Simulation summary

PW91 gives a sheet of GeBi2Te4 an EA of 4.2 eV.

AM05 predicts that a sheet of Ga3Se2S (+1.5% biaxial strain in its plane) has an EA of 4.1 eV.